Calculated properties

Calculations on C12H10N6 (P-1) with r2SCAN+rVV10 shifted to the HSE06 gap yield an onset of direct absorption at 1 per μm of 2.94 eV, a calculated onset above band gap of 0.11 eV, an onset of direct absorption at 10 per μm of 3.47 eV, a direct absorption at 589 nm of 0.00 per μm and an efficiency of an ideal solar cell 0.5 μm thick by direct absorption of 5.0 %. Calculations on Ni(NH2SO3)2·4H2O (#2) with r2SCAN+U+rVV10 shifted to the HSE06 gap yield an onset of direct absorption at 1 per μm of 6.58 eV, a calculated onset above band gap of 0.69 eV, an onset of direct absorption at 10 per μm of 6.92 eV, a direct absorption at 589 nm of 0.00 per μm and an efficiency of an ideal solar cell 0.5 μm thick by direct absorption of 0.0 %. With r2SCAN shifted to the HSE06 gap, we obtain for Y3Si5ON9 (#57) an onset of direct absorption at 1 per μm of 4.63 eV, a calculated onset above band gap of 0.81 eV, an onset of direct absorption at 10 per μm of 5.23 eV, a direct absorption at 589 nm of 0.00 per μm and an efficiency of an ideal solar cell 0.5 μm thick by direct absorption of 0.0 %. With r2SCAN+rVV10 shifted to the HSE06 gap, we obtain for NaTlSr2Br6 (R3) an onset of direct absorption at 1 per μm of 4.91 eV, a calculated onset above band gap of 0.03 eV, an onset of direct absorption at 10 per μm of 5.35 eV, a direct absorption at 589 nm of 0.00 per μm and an efficiency of an ideal solar cell 0.5 μm thick by direct absorption of 0.0 %. Calculations on BaCa2ZnSe4 (#63) with r2SCAN+rVV10 shifted to the HSE06 gap yield an onset of direct absorption at 1 per μm of 3.14 eV, a calculated onset above band gap of 0.56 eV, an onset of direct absorption at 10 per μm of 3.94 eV, a direct absorption at 589 nm of 0.00 per μm and an efficiency of an ideal solar cell 0.5 μm thick by direct absorption of 2.9 %. Calculations on Sb2OF8 (#12) with r2SCAN+rVV10 shifted to the HSE06 gap yield an onset of direct absorption at 1 per μm of 4.33 eV, a calculated onset above band gap of 0.03 eV, an onset of direct absorption at 10 per μm of 6.59 eV, a direct absorption at 589 nm of 0.00 per μm and an efficiency of an ideal solar cell 0.5 μm thick by direct absorption of 0.0 %. With r2SCAN shifted to the HSE06 gap, we obtain for Cs3La3PuO8 (#166) an onset of direct absorption at 1 per μm of 3.31 eV, a calculated onset above band gap of 0.23 eV, an onset of direct absorption at 10 per μm of 5.70 eV, a direct absorption at 589 nm of 0.00 per μm and an efficiency of an ideal solar cell 0.5 μm thick by direct absorption of 1.3 %. With r2SCAN shifted to the HSE06 gap, we obtain for BaBe(AsO4)F (#9) an onset of direct absorption at 1 per μm of 7.06 eV, a calculated onset above band gap of 0.40 eV, an onset of direct absorption at 10 per μm of 7.53 eV, a direct absorption at 589 nm of 0.00 per μm and an efficiency of an ideal solar cell 0.5 μm thick by direct absorption of 0.0 %. Calculations on K5NpO6 (#12) with r2SCAN shifted to the HSE06 gap yield an onset of direct absorption at 1 per μm of 4.37 eV, a calculated onset above band gap of 1.02 eV, an onset of direct absorption at 10 per μm of 4.51 eV, a direct absorption at 589 nm of 0.00 per μm and an efficiency of an ideal solar cell 0.5 μm thick by direct absorption of 0.4 %. With r2SCAN+U+rVV10 shifted to the HSE06 gap, we obtain for K4Mn3Cl10 (I4/mmm) an onset of direct absorption at 1 per μm of 5.66 eV, a calculated onset above band gap of 0.22 eV, an onset of direct absorption at 10 per μm of 5.79 eV, a direct absorption at 589 nm of 0.00 per μm and an efficiency of an ideal solar cell 0.5 μm thick by direct absorption of 0.0 %. Calculations on Rb3Ba2RuO6 (#12) with r2SCAN shifted to the HSE06 gap yield an onset of direct absorption at 1 per μm of 3.00 eV, a calculated onset above band gap of 0.09 eV, an onset of direct absorption at 10 per μm of 3.07 eV, a direct absorption at 589 nm of 0.00 per μm and an efficiency of an ideal solar cell 0.5 μm thick by direct absorption of 3.3 %. Calculations on C10H12CoN2O6S (#15) with r2SCAN+rVV10 shifted to the HSE06 gap yield an onset of direct absorption at 1 per μm of 3.78 eV, a calculated onset above band gap of 0.01 eV, an onset of direct absorption at 10 per μm of 3.91 eV, a direct absorption at 589 nm of 0.00 per μm and an efficiency of an ideal solar cell 0.5 μm thick by direct absorption of 0.3 %.